cubic Pt$_{2}$Ce [Fd$\bar{3}$m]
functional: PBE+D3
spin moment of Ce: 0.70 μB

monoclinic CeNaP$_{2}$Se$_{6}$ [P2$_{1}$/c]
functional: DFT (PBE)
spin moment of Ce: 0.99 μB

monoclinic CePO$_{4}$ [P2$_{1}$/c]
functional: r²SCAN0
spin moment of Ce: 0.96 μB

zircon-type VCeO$_{4}$
functional: optB88-vdW
spin moment of Ce: 0.75 μB

C15 Laves phase Ir$_{2}$Ce
functional: r²SCAN-L
spin moment of Ce: 0.00 μB

orthorhombic CeTe$_{3}$ [Cmcm]
functional: revTPSS
spin moment of Ce: 0.80 μB

tetragonal Cu$_{2}$CeSi$_{2}$ [I4/mmm]
functional: vdW-DF-cx
spin moment of Ce: 0.00 μB
experiment: ordered moment 0.1 μB (ThCr2Si2 type, for Ce, A-type, slight Si excess, spin-density wave, approximate)

Ce3Ga3Ge2O10S3 [P-62c]
functional: revPBE
spin moment of Ce: 0.94 μB